1. reaction SiH₃N(CH₃)₂* → N(CH₃)₂* + SiH₃* on Si-terminated tetragonal WSi₂(112) precovered with 9.6 CO per nm², 1.24 nm² surface supercell: optB88-vdW//rev-vdW-DF2 (remark: the same calculation in rev-vdW-DF2 missed its lab check on clean surfaces' barriers; the layer has a lower arrangement that the search missed; the surface itself rearranges; counts from the reactant's rearranged layer; the top may be too high, as its layer is in a higher form than the reactant's; the search may have missed a lower arrangement of the layer; may include a further rebuilding of the surface; the layer is metastable; it binds differently on the clean surface) coverage-induced shift of the transition-state energy from its clean-surface value, both relative to the gas phase 1.19 eV
2. formation of NH₂* and H* from NH₃* on the Ir(211) slab with EtCp preadsorbed at a surface density of 1.6 nm⁻², 1.82 nm² surface supercell: r2SCAN+rVV10//rev-vdW-DF2 (remark: the same calculation in rev-vdW-DF2 missed its lab check on clean surfaces' barriers; the clean surface's cell may differ in width) coverage-induced shift of the transition-state energy from its clean-surface value, both relative to the gas phase 0.39 eV
3. Mo(CH₂CHCH₂)₄(a) → Mo(CH₂CHCH₂)₃(CH₂CHCH)(a) + H(a) on the Mo(110) surface with a preadsorbed hydrogen density of 11.4 atoms/nm², 1.75 nm² surface supercell: RPBE//rev-vdW-DF2 (remark: it binds differently on the clean surface) coverage-induced shift of the transition-state energy from its clean-surface value, both relative to the gas phase 0.47 eV
4. reaction Ni(CH2CHCH2)(Cp)* → Ni(Cp)* + CH2CHCH2* on Ni/Si-terminated NiSi(111) precovered with 4.3 I per nm², 1.16 nm² surface supercell: RPBE//rev-vdW-DF2 (remark: the layer rearranges into a higher form than its reference, and a lower one may exist; the clean surface was searched harder than the layer; it binds differently on the clean surface) coverage-induced shift of the transition-state energy from its clean-surface value, both relative to the gas phase 2.30 eV
5. the reaction Rh(CH2CHCH2)3* → Rh(CH2CHCH2)2(CH2CHCH)* + H* on Rh(111) precovered with 1.9 CH2CHCH2 per nm², 1.57 nm² cell: optB88-vdW//rev-vdW-DF2 (remark: the same calculation in rev-vdW-DF2 missed its lab check on clean surfaces' barriers; the barrier may be far too high, as the path may not begin at the reactant's lowest pose; the clean surface was searched harder than the layer) coverage-induced shift of the transition-state energy from its clean-surface value, both relative to the gas phase 0.10 eV
6. reaction SiH3CH3* → CH3* + SiH3* on Si-terminated TaSi2(10-12) precovered with 7.9 CH3 per nm², 1.53 nm² surface supercell: r2SCAN+rVV10//rev-vdW-DF2 (remark: the same calculation in rev-vdW-DF2 missed its lab check on clean surfaces' barriers; the layer has a lower arrangement that the search missed; the barrier may be too high, as the path starts above the reactants' lowest state; the surface itself rearranges; counts from the reactant's rearranged layer; the top may be too high, as its layer is in a higher form than the reactant's; the clean surface's value is doubtful; further bonds break past the saddle) coverage-induced shift of the transition-state energy from its clean-surface value, both relative to the gas phase 1.94 eV
7. H loss from adsorbed SiH₃N(CH₃)₂ to give SiH₂N(CH₃)₂* and H* on the Co/Si termination of CoSi(100) after preadsorption of 3.4 CO/nm², 1.17 nm² surface supercell: rev-vdW-DF2 (remark: this method missed its lab check on clean surfaces' barriers; the clean surface's value is doubtful) coverage-induced shift of the transition-state energy from its clean-surface value, both relative to the gas phase -0.16 eV
8. the reaction CH3CH2I* → CH3CHI* + H* on Ru(0001) precovered with 4.9 I per nm², 1.02 nm² cell: rev-vdW-DF2 (remark: this method missed its lab check on clean surfaces' barriers; the clean surface's value is doubtful) coverage-induced shift of the transition-state energy from its clean-surface value, both relative to the gas phase 1.57 eV
9. the reaction Co(acac)2* → Co(acac)* + acac* on Si-terminated CoSi2(111) precovered with 2.7 acac per nm², 1.49 nm² cell, acac: acetylacetonate: optB88-vdW//rev-vdW-DF2 (remark: the same calculation in rev-vdW-DF2 missed its lab check on clean surfaces' barriers; the barrier may be far too high, as the path may not begin at the reactant's lowest pose; the layer rearranges into a higher form than its reference, and a lower one may exist; the search may have missed a lower arrangement of the layer; it binds differently on the clean surface) coverage-induced shift of the transition-state energy from its clean-surface value, both relative to the gas phase 1.89 eV
10. the reaction SiH3CH3* → SiH2CH3* + H* on Si-terminated C54-TiSi2(111) precovered with 1.7 C6H6 per nm², 1.82 nm² cell: rev-vdW-DF2 (remark: this method missed its lab check on clean surfaces' barriers; it binds differently on the clean surface; the clean surface's cell may differ in width; the clean surface's value is doubtful) coverage-induced shift of the transition-state energy from its clean-surface value, both relative to the gas phase -0.01 eV
11. reaction Ni(Me-amd)2* → Ni(CH3NC(CH3)NCH2)(Me-amd)* + H* on Al/Ni-terminated NiAl(110) precovered with 7.3 CH3 per nm², 1.64 nm² cell, Me-amd: N,N'-dimethylacetamidinate: r2SCAN+rVV10//rev-vdW-DF2 (remark: the same calculation in rev-vdW-DF2 missed its lab check on clean surfaces' barriers; the barrier may be far too high, as the path may not begin at the reactant's lowest pose; the surface itself rearranges; the layer rearranges into a higher form than its reference, and a lower one may exist; the clean surface was searched harder than the layer; it binds differently on the clean surface) coverage-induced shift of the transition-state energy from its clean-surface value, both relative to the gas phase 2.69 eV
12. the reaction SiH2Cl2* → SiHCl2* + H* on Si-terminated PtSi(011) (axes b < a < c) precovered with 15.8 Si per nm², 1.58 nm² cell: RPBE//rev-vdW-DF2 (remark: the search may have missed a lower arrangement of the layer; it binds differently on the clean surface) coverage-induced shift of the transition-state energy from its clean-surface value, both relative to the gas phase 0.34 eV
13. decomposition of surface-bound TiF₄ to surface-bound TiF₃ and F on Al-terminated Al₃Ti(110) bearing an F precoverage of 15.0 per nm², 1.4 nm² surface supercell: rev-vdW-DF2 (remark: this method missed its lab check on clean surfaces' barriers; the layer has a lower arrangement that the search missed; the surface itself rearranges; the layer rearranges into a higher form than its reference, and a lower one may exist; may include a further rebuilding of the surface; a lower path, on which other bonds change too, may exist; only an estimate, as no saddle converged; it binds differently on the clean surface) coverage-induced shift of the transition-state energy from its clean-surface value, both relative to the gas phase 3.56 eV
14. reaction Ru(Me-amd)2(CO)2* → Ru(Me-amd)2(CO)* + CO* on Al-terminated RuAl(100) precovered with 22.3 Ru per nm², 1.61 nm² cell, Me-amd: N,N'-dimethylacetamidinate: r2SCAN+rVV10//rev-vdW-DF2 (remark: the same calculation in rev-vdW-DF2 missed its lab check on clean surfaces' barriers; may include the slab's own magnetism; the program warned about an electronic state; the search may have missed a lower arrangement of the layer; it binds differently on the clean surface) coverage-induced shift of the transition-state energy from its clean-surface value, both relative to the gas phase -5.29 eV
15. H₂* → 2 H* on Al/Ir-terminated IrAl(110) with 8.8 Cl atoms per nm² preadsorbed, 1.02 nm² surface supercell: r2SCAN+rVV10//rev-vdW-DF2 (remark: the same calculation in rev-vdW-DF2 missed its lab check on clean surfaces' barriers; the barrier may be too low, as DFT didn't follow the whole path; the clean surface's value is doubtful; it binds differently on the clean surface) coverage-induced shift of the transition-state energy from its clean-surface value, both relative to the gas phase 1.40 eV
16. SiH₃CH₃* → SiH₂CH₃* + H* on tetragonal MoSi₂(112), Si-terminated, 4.0 N(CH₃)₂ nm⁻² precoverage, 1.24 nm² surface supercell: rev-vdW-DF2 (remark: this method missed its lab check on clean surfaces' barriers; the barrier may be too high, as the path starts above the reactants' lowest state; the saddle has no imaginary mode on a rigid slab; the barrier may be too low, as DFT didn't follow the whole path; it binds differently on the clean surface) coverage-induced shift of the transition-state energy from its clean-surface value, both relative to the gas phase 0.69 eV